Simulation summary

4H-SiC, vacancy on the Si sublattice (VSi), 4H polytype, charge -3, spin 1/2, on the quasi-cubic site of Si, about Cs symmetry, nucleus: Si with 4 C at 1.84 to 1.90 Å, 1.84 Å from the atom with the most spin
functional: HSE06 hybrid DFT
remark: the isotropic part lacks core polarization
principal ²⁹Si hyperfine value (smallest in size): 29.5 MHz
principal ²⁹Si hyperfine value (middle in size): 31.0 MHz
principal ²⁹Si hyperfine value (largest in size): 33.2 MHz

diamond cubic Si in Fd-3m, B on Si's site next to interstitial Co, charge 0, spin 1, about C3v symmetry, nucleus: Si with 4 Si at 2.35 to 2.36 Å, 4.54 Å from the atom with the most spin, mean of 3 alike
functional: HSE06 hybrid DFT
remark: the isotropic part lacks core polarization
principal ²⁹Si hyperfine value (smallest in size): -3.16 MHz
principal ²⁹Si hyperfine value (middle in size): -3.29 MHz
principal ²⁹Si hyperfine value (largest in size): -4.57 MHz

β-Si3N4 in P63/m, interstitial C, charge -1, spin 1/2, about Cs symmetry, nucleus: Si with 5 N at 1.76 to 1.94 Å, 1.9 Å from the atom with the most spin
functional: HSE06 hybrid DFT
remark: the isotropic part lacks core polarization
principal ²⁹Si hyperfine value (smallest in size): 22.8 MHz
principal ²⁹Si hyperfine value (middle in size): 23.3 MHz
principal ²⁹Si hyperfine value (largest in size): 23.9 MHz